DFT results

DFT (PBEsol) gives ZnAl$_2$SeTe$_3$ [P1, No. 1] a static ε$_r$ of 10.7. DFT (PBEsol) predicts that ordered Ga$_2$Se$_{2.5}$S$_{0.5}$ [Cm, No. 8] (remark: doubtful) has a static ε$_r$ of 10.2. DFT (PBEsol) predicts that Na$_2$SrPbCl$_6$ [R3, No. 146] (cell parameters taken from Na$_2$SrPbBr$_6$) has a static ε$_r$ of 13.8. DFT (r2SCAN) gives MgV$_2$O$_6$ [C2/m, No. 12] ((001)-plane biaxial strain: -0.8%) (remark: doubtful: this method may have relaxed the cell to another structure than the given one) a static ε$_r$ of 10.9.